DFT results

When S on O's site near the interface of amorphous HfO2 on monolayer MoS2 (0.9 Å into the amorphous HfO2 from interface 2, at a site bonded to 3 Hf) is calculated with HSE06+D3(BJ) (remark: one site in one model; this method missed its lab check), the 33S isotropic hyperfine interaction at the main spin-bearing atom, charge state +1 is 84.0 MHz.